Simulation summary

crystal, space group, system, functional, WF [eV]
(010)-oriented PdNiGeSi surface, Pmc2₁, 17.8 Å film, PBEsol, 4.36